Calculated properties

With HSE06, we obtain for monoclinic CsHF in C2/m (-1.5% [100] uniaxial strain) a calculated energy band gap of 7.26 eV.

Calculations on orthorhombic niobium rhenium molybdenum selenide (NbReMo₂Se₈) in Pmm2 (+1.5% equibiaxial strain in (010)) with HSE06 yield a calculated energy band gap of 0.00 eV.

Calculations on H5NBr2 in Imm2 (at 6 GPa) with HSE06+D3 yield a calculated energy band gap of 6.14 eV.

Calculations on orthorhombic Ta-Rh compound TaRh₂ in Cmmm (-1.6% equibiaxial strain in (001)) with rVV10 yield a calculated energy band gap of 0.00 eV.